DFT results

When a Si atom (in Cl3Si2; bonded to 3 Cl and Si) of the adsorbed product of the step O-H* + (O)2Si(SiCl3)Cl* → (O)3Si(SiCl3)* + HCl (earlier: Si2Cl6 binds at O-H and loses Cl as HCl, then the grafted group loses Cl as HCl to another O-H; SiCl3 = trichlorosilyl) on amorphous SiO2 with 4.1 OH per nm² (coverage 0.69 per nm²) is calculated with PBEsol ΔSCF on r²SCAN+rVV10 geometries (remark: not checked against measurements; one small patch, and a learned potential made the glass; the surface is metastable, as it has a lower form; the product may have lower forms), the core-level Si 2p3/2 binding-energy shift (relative to Si bonded to 3 Cl and Si in gaseous Si2Cl6) is -0.65 eV.
We ran HSE06 on r²SCAN+rVV10 geometries on a free-standing HfO₂ slab (parent phase: monoclinic P21/c, orientation: (010), cation layers: 6) (O adatoms bound as peroxide, 1 per 26 Å² on each surface) (remark: not checked against measurements; the k-mesh can miss a band edge) and found that its electron affinity (from the bulk band edge, mean of both faces) is 3.28 eV.